First-principles data

Pca2_1 HfO2 (001) slab in vacuum (4 cation layers), polar axis c, 1×2 cell, with 1 × (O²⁻ added on the positive face and O²⁻ taken off on the negative face) per 52 Å² cell, faces named by its polarization as cut by one-shot HSE06 on r²SCAN+rVV10 orbitals and geometries (remark: not checked against measurements; the film left that phase as it relaxed, and what it became depends on the search; rough, as the bare film leaves this phase) → energy change from the bare film (per pair of charges put on the faces, negative if favorable) 0.633 eV